First-principles data

Measurements on unstrained InSe (rhombohedral, R3m) find a smallest direct gap of 1.35 eV. mTASK gives γ-InSe in R3m (-1.2% (0001) biaxial strain) a calculated minimum direct energy gap of 1.891 eV.